First-principles data

At the TPSS level, ZrTiZnIn in P4mm shows an E_f of -0.24 eV/atom.
At the optB88-vdW level, SnTiSe2Te2 in No. 10 shows an E_f of -0.53 eV/atom.
According to DFT (r2SCAN), Sc6In2O in No. 225 has an E_f of -1.05 eV/atom.
At the DFT (r2SCAN) level, ScInN2 in P2/m shows an E_f of -1.05 eV/atom.
At the DFT-PBEsol level, NaCd2GaS4 in No. 121 shows an E_f of -0.80 eV/atom.
According to MACE-MPA-0 (machine-learned potential), KInRuH6 in No. 149 has an E_f of -0.18 eV/atom.
According to hybrid DFT (HSE06), ordered CdS0.5Se0.5 in No. 115 (remark: doubtful: it includes the strain energy of another functional's geometry) has an E_f of -0.74 eV/atom.
When ZnSnP2 (I-42d) is measured, the formation enthalpy is -86.6 kJ/mol. According to DFT-PBEsol, chalcopyrite ZnSnP2 in I-42d has an E_f of -0.19 eV/atom.